r²SCAN+rVV10 gives RbNa2SbBr6 [R3] a quadrupole coupling size (Sb) of 26.2 MHz and a highest NQR line (Sb) of 7.86 MHz.
DFT-r2SCAN predicts that Ba4Pd2Pt [I-42d] has a quadrupole coupling size (Pd) of 71.5 MHz and a highest NQR line (Pd) of 21.4 MHz.
DFT-r2SCAN predicts that LaCo<sub>2</sub>Ga<sub>2</sub> intermetallic [Fmmm] has a quadrupole coupling size (Co) of 35.1 MHz, a highest NQR line (Co) of 7.32 MHz, a field gradient Vzz (Ga) of 3.18 ×10²¹ V/m², a field gradient's asymmetry (Ga) of 0.00, a quadrupole coupling size (Ga) of 13.1 MHz and a highest NQR line (Ga) of 6.57 MHz.
DFT-r2SCAN predicts that MnCuSr<sub>2</sub>O<sub>3</sub>S [P4/nmm] has a quadrupole coupling size (Mn) of 24.8 MHz, a highest NQR line (Mn) of 7.45 MHz, a field gradient Vzz (S) of 2.00 ×10²¹ V/m², a field gradient's asymmetry (S) of 0.00, a quadrupole coupling size (S) of 3.36 MHz and a highest NQR line (S) of 1.68 MHz.
DFT-r2SCAN predicts that sodium lithium ruthenium oxide (NaLi<sub>3</sub>Ru<sub>2</sub>O<sub>6</sub>) [C2/m] has a quadrupole coupling size (Ru) of 61.2 MHz and a highest NQR line (Ru) of 18.1 MHz.
DFT-r2SCAN predicts that ScTi<sub>6</sub>Sn<sub>4</sub> intermetallic [R-3m] has a quadrupole coupling size (Ti) of 21.4 MHz and a highest NQR line (Ti) of 4.59 MHz.
DFT-r2SCAN gives NaCsSeO<sub>4</sub> [P6<sub>3</sub>] a quadrupole coupling size (Na) of 1.27 MHz, a highest NQR line (Na) of 0.635 MHz, a field gradient Vzz (Se) of 0.47 ×10²¹ V/m² and a field gradient's asymmetry (Se) of 0.00.
DFT-r2SCAN gives LaPd2Al2 [I4/mmm] a quadrupole coupling size (Pd) of 38.0 MHz, a highest NQR line (Pd) of 11.4 MHz, a field gradient Vzz (Al) of -0.87 ×10²¹ V/m², a field gradient's asymmetry (Al) of 0.00, a quadrupole coupling size (Al) of 3.07 MHz and a highest NQR line (Al) of 0.921 MHz.